Simulation summary

beta-gallium oxide in C2/m, V(Ga) defect, q = +1, S = 1, 4-coordinate Ga site, mean Ga–O distance 1.84 Å, near-C1 symmetry by HSE06 hybrid DFT (remark: a lower, rearranged state exists; the state is in doubt) => total gallium spin population -0.02 electrons, total oxygen spin population 2.02 electrons
IGZO in P2/m, Ga(Zn)–Zn(Ga), row-ordered Ga/Zn, q = +1, S = 1/2, approximately C1 symmetry by r2SCAN on HSE06 geometries => total gallium spin population -0.01 electrons, total indium spin population -0.01 electrons, total oxygen spin population 0.94 electrons, total zinc spin population 0.08 electrons
wurtzite gallium nitride in P63mc, Li(Ga) defect, +1 charge state, S = 3/2, symmetry close to Cs by DD-PBE0 on HSE06 geometries (remark: a lower, rearranged state exists; the ground state is unsure) => total gallium spin population -0.07 electrons, total lithium spin population 0.10 electrons, total nitrogen spin population 2.97 electrons